Computed values

With r2SCAN, we obtain for the (010) surface of Rh2CoCu2Al5 (Amm2) (6.3 Å film) a density of states within about 0.2 eV of the Fermi level of 0.402 states/eV per atom, a spin polarisation near the Fermi level of -13.70 % and a largest spin moment on one atom of 0.989 μB. Calculations on Sb6Se2Te7 (Cm, No. 8) with r2SCAN+D3(BJ) yield a calculated smallest direct gap of 0.271 eV. Calculations on a neutral tellurium antisite on the lead site (TePb) (next to 3 S, 1 Se and 2 Te) in Pb4S2SeTe (C2, No. 5) (calculated in a cell of 32 atoms) with PBE0-1/3 yield a calculated widest gap near the Fermi level of 1.702 eV and a calculated gap between filled and empty levels of 1.702 eV. With LDA, we obtain for a thin film exposing the (110) face of MgInSnBi (~7 Å thick, indexed on the ordered crystal's axes) a density of states within about 0.2 eV of the Fermi level of 0.561 states/eV per atom. Calculations on the Mn6CN2 (11-20) surface (P-31m, No. 162) (slab thickness = 9.4 Å) with HSE06 yield a calculated band gap of 0.00 eV. With PET-OMat-S (machine-learned potential), we obtain for Sb substituting for Fe in L12 Fe3Pt (Pm-3m) (1 in 24) a substitution energy of 0.38 eV. With r2SCAN, we obtain for the TiAuCuIn (110) surface (F-43m, No. 216) (slab thickness = 6.8 Å) a mean distance to the nearest neighbour of 2.713 Å, a distance between the film's outermost nuclei of 5.149 Å and a shortest distance between two atoms of 2.640 Å. With WC, we obtain for ZrFe5Ga7 (C2, No. 5) a density of states within about 0.4 eV of the Fermi level of 0.615 states/eV per atom, a spin polarisation near the Fermi level of -21.63 % and a largest spin moment on one atom of 2.308 μB.